Calculated properties

compound & space group & theory & remark & result & observed \\
\hline
Ge2SnN4 & R3m & r²SCAN & doubtful & average high-frequency dielectric constant 7.279 & - \\
Al$_{4}$As$_{2}$PSb & Pm & PBE & doubtful & average high-frequency dielectric constant 9.962; zero-frequency electronic refractive index (directional average) 3.156 & - \\
MgZnO2 & Cmmm & PBEsol & - & average high-frequency dielectric constant 3.609; zero-frequency electronic refractive index (directional average) 1.900 & - \\
ThSiO4 & I41/amd & r²SCAN & - & average high-frequency dielectric constant 3.506; zero-frequency electronic refractive index (directional average) 1.873; birefringence (n$_{e}$ − n$_{o}$) 0.058 & refractive index 1.8 (thorite, at 589 nm, anisotropic crystal) \\
Pb3Zr2TiO9 & P3m1 & PBEsol & - & average high-frequency dielectric constant 6.618; zero-frequency electronic refractive index (directional average) 2.573; birefringence (n$_{e}$ − n$_{o}$) -0.088 & - \\
AlB$_{2}$N$_{4}$Sc & Pm & PBEsol & - & average high-frequency dielectric constant 6.406 & - \\
AgCl$_{2}$Li & P4/mmm & RPBE & - & average high-frequency dielectric constant 3.990 & - \\
HfN$_{8}$Si$_{3}$Zr$_{2}$ & Pm & PBEsol & - & average high-frequency dielectric constant 6.323; zero-frequency electronic refractive index (directional average) 2.514 & - \\
AlInN$_{4}$ScY & Cm & r²SCAN & - & average high-frequency dielectric constant 5.930; zero-frequency electronic refractive index (directional average) 2.435 & - \\
Sc2TiSiO7 & Cm & PBEsol & - & average high-frequency dielectric constant 4.140; zero-frequency electronic refractive index (directional average) 2.035 & - \\
AlAs & - & PBE+D3(BJ) & - & average high-frequency dielectric constant 9.470; zero-frequency electronic refractive index (directional average) 3.077; birefringence (n$_{e}$ − n$_{o}$) 0.000 & electronic permittivity 8.16 (300 K), refractive index 2.95 (at 850 nm) \\
B$_{3}$N$_{2}$P & Cmc2$_{1}$ & PBE & - & average high-frequency dielectric constant 6.696; zero-frequency electronic refractive index (directional average) 2.588 & - \\
CsRbS$_{3}$ & Cmc2$_{1}$ & PBEsol & - & average high-frequency dielectric constant 4.095; zero-frequency electronic refractive index (directional average) 2.024 & - \\
Al$_{2}$AsSb & R3m & PBEsol & doubtful & average high-frequency dielectric constant 10.88; zero-frequency electronic refractive index (directional average) 3.299 & - \\
ScInO3 & R3c & PBEsol & - & average high-frequency dielectric constant 4.832; zero-frequency electronic refractive index (directional average) 2.198; birefringence (n$_{e}$ − n$_{o}$) -0.069 & - \\
AgCs$_{2}$F$_{6}$Ga & Fm$\bar{3}$m & PBE & - & average high-frequency dielectric constant 2.582; zero-frequency electronic refractive index (directional average) 1.607; birefringence (n$_{e}$ − n$_{o}$) 0.000 & - \\